* CsAuBr₆ (cesium gold bromide) (space group R-3): r2SCAN (remark: doubtful) directional harmonic mean hole mass ⟨1/mh*⟩⁻¹ 2.020 mₑ